DFT results

Within r²SCAN, the recoil ejection of Cl from the surface of Cl-passivated 2×1 Si(100) surface with each dimer atom capped by a single Cl (kick along the outward normal to the Cl atom, which has 1 Cl-Si bond to the surface and is outermost, 1.18 nm² cell at 0 K) (remark: Bader's method divides the host's own bonds unreliably) is found to have an average Bader charge on the bonded Si neighbours prior to recoil of 0.67 e.